formula & case & functional & remark & free-surface segregation energy of a solute from a substitutional site in bulk Ru to the Ru fracture surface (negative if bound) [eV] \\
\hline
Mg at the coincidence interface of Ru(0001) with Ti-terminated TiN(111) & one solute atom per 1.01 nm², matched at 16:13 surface cells, rotated by 13.9°, TiN strained by 0.3% and 0.3% & r2SCAN & not checked against measurements; an idealized interface, with no sites tried inside the TiN; the conductor would break within itself first & -1.74 \\